{"formula": "GaAl₄P₅", "sg": "I4̄m2, tetragonal", "case": "(100) facet, 3.9 Å thick layer", "xc": "BLYP+D3", "E_vac − E_VBM [eV]": 5.56}
{"formula": "RbAuI2Br", "sg": "P-1", "xc": "PW91", "remark": "doubtful: it includes the strain energy of another functional's geometry", "E_form [eV/atom]": -0.85}
{"formula": "Ga₅AlAs₆", "sg": "P3m1, trigonal", "case": "As_{Ga}× (site 3 of 5), 36-atom host supercell, chemical potentials taken from the elemental phases", "xc": "r²SCAN", "remark": "doubtful: it includes the strain energy of another functional's geometry", "formation energy [eV]": 2.32}
{"formula": "YSc2N3", "sg": "Immm", "case": "(010) surface, 6.9 Å film", "xc": "r²SCAN", "remark": "doubtful: it includes the strain energy of another functional's geometry", "surface formation energy [J/m²]": 1.22}
{"formula": "Tl₃SbTe₃", "sg": "R3m, rhombohedral", "xc": "r²SCAN", "unit-cell parameter a [angstrom]": 11.07, "cell parameter along the c axis [angstrom]": 7.366}
{"formula": "ScAlN₂", "sg": "R3m, rhombohedral", "case": "(112̄0) facet, 6.6 Å thick layer", "xc": "PET-OMAD-S (machine-learned potential)", "surface formation energy [J/m²]": 1.53}
{"formula": "Ti₂AlN₃", "sg": "P1̄, triclinic", "xc": "r²SCAN", "density of states within about 0.4 eV of the Fermi energy [states/eV per atom]": 0.251}
{"formula": "Cs₂TlFeF₆", "sg": "Fm3̄m, cubic", "case": "Hg_{Tl}, 1 of 4 replaced", "xc": "DFT-LDA", "remark": "doubtful: the moment doesn't fit the electron count, so bands are partly filled on this k-mesh", "calculated HOMO-LUMO gap [eV]": 0.000}
{"formula": "MoSBr", "sg": "F4̄3m, cubic", "case": "(001) facet, 5.0 Å thick layer", "xc": "GGA-PBE", "electron affinity [eV]": 4.54}
{"formula": "PdSeS", "sg": "Pca2₁, orthorhombic", "xc": "PET-OMAD-S (machine-learned potential)", "V/N [Å3/atom]": 19.8}
{"formula": "In₅P₄As", "sg": "Cm, monoclinic", "case": "Inᵢ×, supercell of 30 atoms", "xc": "GGA-PBE", "max. displacement of host atoms [angstrom]": 0.338}
{"formula": "In2Ga2SbAs3", "sg": "Pm", "xc": "PET-MAD-S 1.6 (machine-learned potential)", "E_form [eV/atom]": -0.32}
{"formula": "GaAl₂N₃", "sg": "P3m1, trigonal", "case": "Hg_{Al} (site 3 of 4), 1 of 16 replaced", "xc": "GGA-PBEsol", "unit-cell parameter a [angstrom]": 3.148, "cell parameter along the c axis [angstrom]": 15.38, "average distance from the impurity site to the 4 nearest atoms [angstrom]": 2.186, "relative variation of the volume per atom [%]": 2.116}
{"formula": "PbSnSSe", "sg": "R3m, rhombohedral", "case": "(112̄0) facet, 12.8 Å thick layer", "xc": "HSE06@PBE", "calculated band-gap energy [eV]": 1.34}
{"formula": "copper silver sulfide", "sg": "Cmcm, orthorhombic", "case": "(100) facet, 7.8 Å thick layer", "xc": "vdW-DF-C09", "remark": "doubtful: it includes the strain energy of another functional's geometry", "surface formation energy [J/m²]": 0.55}
{"formula": "YAgTe₂", "sg": "P4̄2₁m, tetragonal", "case": "(100) facet, 10.4 Å thick layer", "xc": "HSE06@PBE", "calculated band-gap energy [eV]": 1.29}
{"formula": "La₂YAlO₆", "sg": "R3̄, rhombohedral", "case": "N_{O}, x_N = 8.33%", "xc": "GGA-PBE", "net spin magnetization integrated over the cell [μB]": 1, "maximum local spin moment [μB]": 0.573}
{"formula": "TaMoN₂", "sg": "P3, trigonal", "xc": "r²SCAN", "density of states within about 0.4 eV of the Fermi energy [states/eV per atom]": 0.498}
{"formula": "MoSTe", "sg": "Cm, monoclinic", "case": "freestanding sheet, 1 layer thick", "xc": "DFT-LDA", "E_vac − E_VBM [eV]": 5.37}
{"formula": "3C-carborundum", "case": "(110) facet, 9.2 Å layer with hydrogen surface passivation", "xc": "HSE06@PBE", "calculated minimum direct band gap [eV]": 2.984, "lab value": "bulk SiC (cubic, F-43m): smallest direct gap 6.0 eV (300 K)"}
{"formula": "HfZr₂Se₆", "sg": "P3̄m1, trigonal", "xc": "PBE+D3(BJ)", "unit-cell parameter a [angstrom]": 3.732, "cell parameter along the c axis [angstrom]": 18.15}
{"formula": "Au2CdHfSn2", "sg": "R3m", "xc": "PET-OMAD-S (machine-learned potential)", "remark": "without LO-TO splitting", "highest phonon wavenumber at q = 0 (without LO–TO splitting) [cm⁻¹]": 154}
{"formula": "InAl₂P₂As", "sg": "P3m1, trigonal", "xc": "r²SCANh", "calculated largest energy gap near the Fermi level [eV]": 2.183, "calculated HOMO-LUMO gap [eV]": 2.183}
{"formula": "Ag5O6I", "sg": "R-3c", "xc": "GGA-PBEsol", "calculated HOMO-LUMO gap [eV]": 0.076}
{"formula": "CdZn₂Te₃", "sg": "P3m1, trigonal", "case": "(112̄0) facet, 4.5 Å thick layer", "xc": "HSE06@PBE", "E_vac − E_VBM [eV]": 5.92}
{"formula": "FeCoNi", "sg": "P3m1, trigonal", "case": "(112̄0) facet, 10.0 Å thick layer", "xc": "GGA-PBE", "calculated band-gap energy [eV]": 0.00}
{"formula": "rubidium fluoride", "sg": "Fm3̄m, cubic", "case": "(001) facet, 8.2 Å thick layer", "xc": "DFT-LDA", "average nearest-neighbor distance ⟨dNN⟩ [angstrom]": 2.711, "film thickness (nucleus to nucleus) [angstrom]": 5.457, "separation of the closest pair of atoms [angstrom]": 2.693}
{"formula": "CdHgZn2S4", "sg": "R3m", "xc": "LAK", "remark": "doubtful: it includes the strain energy of another functional's geometry", "E_form [eV/atom]": -0.75}
{"formula": "Fe4Co", "sg": "I4/mmm", "case": "(001) surface, 7.1 Å film", "xc": "r²SCAN+rVV10", "density of states within about 0.2 eV of the Fermi energy [states/eV per atom]": 1.072, "spin polarization ratio near the Fermi energy [%]": -69.65, "maximum local spin moment [μB]": 3.149}
{"formula": "ZrMoN₂", "sg": "P6̄m2, hexagonal", "case": "(112̄0) facet, 8.9 Å thick layer", "xc": "GGA-PBEsol", "surface formation energy [J/m²]": 1.80}
{"formula": "strontium nitride fluoride", "sg": "R3̄m, rhombohedral", "case": "(112̄0) facet, 3.8 Å thick layer", "xc": "AM05", "remark": "doubtful: the pseudopotential, basis or grid may have caused an error", "E_vac − E_VBM [eV]": 1.16}
{"formula": "SrZrO₂", "sg": "R3m, rhombohedral", "case": "(112̄0) facet, 5.5 Å thick layer", "xc": "GGA-PBEsol", "electron affinity [eV]": 2.66}